Calculated properties

Within r2SCAN on HSE06 geometries, the complex formed by a Si-on-Hf substitution and a La-on-Hf substitution (Si<sub>Hf</sub>–La<sub>Hf</sub>) in hafnium dioxide in Pca2<sub>1</sub>, no. 29 (charge 0, spin 1/2, about C1 symmetry, nucleus: La with 8 O at 2.32 to 2.90 Å, part of the defect, 4.54 Å from the atom with the most spin) (remark: a lower, rearranged state exists; the electron may be partly the host's own) is found to have a Voronoi spin population of the atom of 0.007 electrons. Within PW6B95-D3(BJ)//ωB97X-D3(BJ), the gas-phase ligand exchange MoO2(acac)2 + SiH2Cl2 → MoO2(acac)Cl + SiH2ClOC(CH3)(CHC(CH3)(O)) (acac: acetylacetonate) (remark: not checked against measurements) is found to have an enthalpy of reaction at 298 K of 23.8 kJ mol⁻¹. Within PBEsol ΔSCF on r2SCAN+rVV10 geometries, an N atom (in C2H6N; bonded to 2 C, and to Si of the surface) of reacted ZrCp(NMe2)3 (split into C9H17FN2Zr (with F from the slab, with no bond to the surface) and C2H6N (on Si)) on α-cristobalite SiO<sub>2</sub>(101) surface with 4.9 F atoms per nm² (coverage 0.61 × 10¹⁴ cm⁻²) (remark: not checked against measurements; other products may be lower) is found to have a N 1s BE shift relative to the average over 3 N atoms with 2 C and one Zr neighbor in free ZrCp(NMe2)3 molecules of 1.65 eV. Within RPBE//rev-vdW-DF2, the reaction HfH(cyclo[CCHCHCHCH])CpCl* → HfHCpCl* + cyclo[CCHCHCHCH]* on Hf/N-terminated HfN(100) is found to have an intrinsic activation energy of the surface step, from the adsorbed reactant of 1.55 eV. Within LAK on r2SCAN geometries, a Ga atom (bonded to 5 O; to 4 O without the defect; 2.66 Å from the defect) at interstitial H (charge -1; as a hydroxyl; nearest metals Ga at 2.5 Å, Ga at 2.7 Å, In at 2.7 Å, In at 2.7 Å and Zn at 2.8 Å) in amorphous InGaZnO_x (In/Ga/Zn molar ratio 1/4/1) (remark: such values missed their lab check; a learned potential made the glass; metals trap two of the electrons, and in HSE06 such forms are almost never as stable as charge +1; includes a lasting rearrangement of the glass; the sign means little, as η is near 1) is found to have a NQCC C_Q for Ga-71 of -15.3 MHz. Within rev-vdW-DF2, CH<sub>2</sub>CO* dissociation to CH<sub>2</sub>C* and O* on NiSi(010) with mixed Ni/Si termination (indexed with b < a < c) (remark: this method missed its lab check) is found to have an intrinsic activation energy of the surface step, from the adsorbed reactant of 1.48 eV and a saddle-point energy with respect to the gaseous reactant of -1.06 eV. In transport along the Σ11 (113)/[1-10] symmetric tilt grain boundary in face-centred cubic Ir was studied in RPBE (remark: the same calculation in r2SCAN missed its lab check), where its excess energy of In on a substitutional site over the most favorable In configuration there equals 0.00 eV and its energy of the In_Ir–v_Ir pair above the most favourable In configuration there equals 0.51 eV. gaseous CaCl (name: calcium monochloride) was studied in binary-encounter-Bethe (BEB) theory on G0W0 levels//ωB97X-D3(BJ) (remark: not checked against measurements), where its total cross section for ionization by electron impact at 8 eV equals 0.910 Å², its total cross section for ionization by electron impact at 10 eV equals 1.75 Å², its total cross section for ionization by electron impact at 12 eV equals 2.77 Å², its total cross section for ionization by electron impact at 15 eV equals 4.47 Å², its total cross section for ionization by electron impact at 20 eV equals 6.33 Å² and its total cross section for ionization by electron impact at 30 eV equals 8.05 Å². The band of the symmetric N-H stretch of NH2 bonded to Hf (the higher in wavenumber of 2 such; one mode per cell) at the reacting site after the step N-H* + N-Hf(NH2)3* → (N)2Hf(NH2)2* + NH3 (earlier: HfCl4 binds at N-H and loses Cl as HCl, then NH3 replaces the grafted group's Cl with NH2, releasing HCl (three times)) on (0001)-oriented β-Si<sub>3</sub>N<sub>4</sub> with 6.0 NH<sub>2</sub> and 6.0 NH surface species per nm² (slab model with a cell area of 1.5 nm²) was studied in DFT (PBEsol) (remark: such values missed their lab check in r2SCAN+rVV10; the product may have lower forms), where its vibrational frequency in the harmonic approximation equals 3421 cm-1. a single antimony adatom at an A-type step, with its square microfacet, on Hf(0001) was studied in RPBE (remark: the slab's magnetism may be an artefact), where its adatom energy at the step bottom relative to the terrace equals -0.554 eV. A P self-interstitial (P<sub>i</sub>) in cubic indium monophosphide in F-43m, no. 216 (charge +1, Cs symmetry, further mode above the host's phonon bands: the 3rd highest of 3, largest on a P with 4 In as neighbours) was studied in DFT (r2SCAN), where its vibrational frequency in the harmonic approximation equals 349 cm-1. Within LAK with a full core hole on r2SCAN geometries, an O atom (neighbours Ga at 1.84 Å (which has 4 O), Ga at 1.84 Å (4 O), Zn at 2.01 Å (4 O)) in amorphous Ga-Zn oxide (Ga:Zn = 1:1) (defect-free, quenched sample 8, 1 eV broadening, energy scale calibrated to ZnO's measured peak) (remark: such values missed their lab check; a learned potential made the glass) is found to have an O K-edge onset energy (σ = 0.25 Mb) of 532.61 eV, a centroid energy of the O K-edge absorption spectrum between 528 and 548 eV of 538.59 eV, an O K-edge XAS peak position (1st of 3 peaks) of 535.0 eV, a photon energy of O K-edge absorption peak 2 of 3 of 537.0 eV and an oxygen K-edge NEXAFS peak position (3rd peak out of 3) of 545.1 eV. moly disilicide in P6<sub>2</sub>22, no. 180 (C40-type structure, tensile axis [0001], uniaxial stress state) was studied in DFT (r2SCAN) (remark: treated as a metal, though r2SCAN gives it a small gap; past the first instability in r2SCAN), where its minimum phonon frequency over q-points commensurate with a small supercell at a tensile strain of 15% (excluding acoustic modes at Γ, imaginary given as negative) equals -0.77 THz and its minimum phonon frequency over q-points commensurate with a small supercell at a tensile strain of 22.5% (excluding acoustic modes at Γ, imaginary given as negative) equals -4.96 THz. The etch step (*C)2CH2 → the surface without it + CH2(g) (CH2 leaving; once the site has reacted with 1 H2) on H-passivated diamond(111), one H on each top C atom (lateral cell size: 0.88 nm²) was studied in r2SCAN+rVV10 (remark: this method missed its lab check on desorption; the path was followed in a higher electronic state), where its energy required to desorb the volatile reaction product equals 0.18 eV. Within hybrid DFT (HSE06), the complex formed by a N-on-O substitution and a N-on-O substitution (N<sub>O</sub>–N<sub>O</sub>) in cubic yttrium(III) oxide (charge +3, spin 1/2, about C1 symmetry, nucleus: Y with 4 O at 2.15 to 2.19 Å and 2 N at 2.42 Å, 2.42 Å from the atom with the most spin) is found to have a Voronoi spin population of the atom of 0.044 electrons, a PAW-sphere s spin population of the atom of -0.001 electrons, a local p-channel spin population (PAW-sphere projection) of 0.020 electrons, a N<sub>d</sub>↑ − N<sub>d</sub>↓ in the atom's PAW sphere of 0.036 electrons and a f-orbital spin population in the atom's PAW sphere of 0.008 electrons. Zn-site-doped ZnTe (F-43m) with 5.6×10²⁰ In atoms per cm³ (3.12% of that sublattice) (non-SOC calculation, ordered array of charge-neutral dopants, undoped r2SCAN+rVV10 cell parameters) was studied in TASK on r2SCAN geometries (remark: not checked against measurements), where its E<sub>V</sub>(doped) − E<sub>V</sub>(undoped) with the host cores aligned equals -0.003 eV, its unfolded spectral weight of the valence band maximum equals 99 %, its percentage contribution of indium to the valence band maximum (VBM) equals 0.4 % and its minority-spin VBM minus majority-spin VBM equals 0.014 eV. A Ga atom (bonded to 4 O; 3.61 Å from the defect) at an O vacancy holding one H (charge -1; as H on metal; the missing O was bonded to 2 Ga and 2 Zn; nearest metals Ga at 1.8 Å, Zn at 2.2 Å, Ga at 2.4 Å, Zn at 3.3 Å and Ga at 3.6 Å) in amorphous In-Ga-Zn oxide (In:Ga:Zn = 1:3:2) was studied in DFT (r2SCAN) (remark: not checked against measurements; a learned potential made the glass; metals trap two of the electrons, and in HSE06 such forms are almost never as stable as charge +1; without the cell's charged background, about 0.2 eV higher per unit of positive charge; with the core hole its sign may differ), where its Ga 1s binding energy shift without final-state effects, relative to the Ga average in the defect-free film equals 0.11 eV and its initial-state chemical shift of the Ga 1s XPS binding energy from the same atom's defect-free value equals 0.20 eV. Interstitial Ar diffusion in titanium monosilicide in Pnma, no. 62 (in the direction of most rapid transport, [010]) was studied in RPBE + harmonic transition-state theory on rescaled r2SCAN geometries and vibrations (remark: not checked against measurements; the small cell strains the interstitial, raising its energy; the small cell strains the saddle, raising its energy; the barrier for three-dimensional diffusion is at rougher settings; one hop wasn't confirmed by a DFT saddle, so a barrier may be higher; most of the impurity would be trapped at vacancies, so a measured diffusivity would be lower), where its log₁₀ D (D in m²/s) at 100 °C equals -23.8, its log₁₀ D (D in m²/s) at 400 °C equals -16.0, its log₁₀ D (D in m²/s) at 800 °C equals -12.4, its apparent activation energy of the diffusion coefficient at 400 °C equals 1.30 eV and its log₁₀ of the diffusivity prefactor in m²/s at 400 °C equals -6.3. Within RPBE//r2SCAN+rVV10, the etch step (*AsH)(*F)GaF2 → the surface without it + GaF3(g) (GaF3 leaving; once the site has reacted with 3 HF) on clean GaAs(110) surface (lateral cell size: 1.35 nm²) (remark: not checked against measurements) is found to have a reaction energy to separated products of 0.97 eV and an energy required to desorb the volatile reaction product of 0.95 eV. Within transition-state theory on RPBE//r2SCAN+rVV10, the reaction O-In(acac)2* + H2O → O-In(OH)(acac)* + Hacac (co-reactant's ligand exchange; following O-H* + In(acac)3 → O-In(acac)2* + Hacac; the grafted In is bonded to one O and one OH of the surface) on hydroxylated wurtzite ZnO(0001), with 5.6 bridging OH per nm² (1.08 nm² cell) (remark: r2SCAN+rVV10 missed its lab check on barriers; a lower path may exist; the polar slab has an unscreened field; this method's largest rise lies between other states) is found to have a log k (base 10, s⁻¹) relative to an intermediate as the starting state, T = 400 °C of 8.6. The complex formed by a W-on-Hf substitution and an Al-on-Hf substitution (W<sub>Hf</sub>–Al<sub>Hf</sub>) in hafnium zirconate in Pc, no. 7 (polar orthorhombic phase, Hf and Zr in alternate (001) planes, charge -1, spin 1, about C1 symmetry, nucleus: O with 1 W at 2.06 Å, 1 Hf at 2.13 Å and 1 Zr at 2.14 Å, 2.06 Å from the atom with the most spin) was studied in hybrid DFT (HSE06), where its local p-channel spin population (PAW-sphere projection) equals 0.017 electrons. An N atom (bonded to 2 C and Ta; one of 3 alike) of intact adsorbed Ta(NMe2)5 on bare cubic TaN(100), distorted (coverage 0.65 per nm²) was studied in r2SCAN ΔSCF on r2SCAN+rVV10 geometries (remark: not checked against measurements; the thin slab distorts; the surface is metastable, as it has a lower form; partly dissociated, with a bond stretched by over 18%; the slab is probably too thin, so it may be 0.4 eV off), where its initial-state part of the N 1s shift (relative to N bonded to 2 C and Ta in gaseous Ta(NMe2)5, a mean over 5 such atoms, after adding the adsorbate-free surface's work function) equals 0.73 eV. An O atom (bonded to 4 Zn at 1.94 to 2.04 Å) in amorphous gallium-zinc oxide (1:2 Ga:Zn) (defect-free quenched configuration #4) was studied in r2SCAN with semicore states (remark: such values missed their lab check; a learned potential made the glass), where its oxygen-17 quadrupolar coupling C_Q equals -1.49 MHz. Within DFT (r2SCAN), Si on Ga's site near the interface of Si3N4 on the polar faces of GaN (1.5 Å into the GaN from interface 2, the N face, (000-1), of GaN against Si3N4, at a site bonded to 4 N, Fermi level at the VBM of GaN, against Si and α-Ga) (remark: one site in one model; not checked against measurements) is found to have a ΔE<sub>f</sub>, charge state +1 of -3.04 eV.